First-principles data

At the DFT (LDA) level, Ti$_3$NbN$_4$ (space group Pm$\bar{3}$m) shows an E$_f$ of -2.02 eV/atom.